We ran ωB97X-D3(BJ) on the product complex of the gas-phase ligand exchange Sc(N(CH3)2)3 + Al(CH3)3 → Sc(N(CH3)2)2(CH3) + Al(N(CH3)2)(CH3)2 (total electron spin 0) and found that its Sc-N distance (bond that the reaction breaks) is 2.18 Å, its Sc-N Mayer bond order (bond that the reaction breaks) is 0.50, its Al-C distance (bond that the reaction breaks) is 4.67 Å, its Al-C Mayer bond order (bond that the reaction breaks) is 0.00, its Sc-C distance (bond that the reaction forms) is 2.21 Å and its Sc-C Mayer bond order (bond that the reaction forms) is 1.05.